First-principles data

We ran DFT-PBE on orthorhombic ordered Hf0.25Zr0.75O2 [Pmm2, #25] (+0.8% equibiaxial strain in (100)) and found that its me* is 0.84 m₀. When TaSnS3Se [P3m1] is calculated with PBE+D3(BJ), the volume is 20.7 Å³/atom. We ran DFT-PBE on orthorhombic In3PAsSb [Imm2, #44] (remark: without LO-TO splitting) and found that its highest Γ-point phonon frequency is 273 cm^-1. We ran PBE+D3(BJ) on Sc2H3Br3 [R32] and found that its hole effective mass (harmonic mean over directions) is 0.516 m₀, its VRH shear modulus G is 37.45 GPa, its modulus of elasticity (Hill average) is 90.60 GPa and its ν_VRH is 0.210. When a two-dimensional crystal of GaIn5Se6 is calculated with BLYP (remark: doubtful), the electron affinity is 3.92 eV. We ran GW (G0W0@PBE) on orthorhombic SiCO4 [Cmmm, #65] (pressure: 2 GPa) and found that its calculated minimum direct energy gap is 3.998 eV. We ran SevenNet-0+D3(BJ) (machine-learned potential) on monoclinic ordered Ga0.5Al0.5N [Cm, #8] and found that its ΔE relative to the Pm configuration is -5.528 meV per atom. When Pd2CuSn [P-6m2] is calculated with RPBE, the formation energy is -0.17 eV atom⁻¹.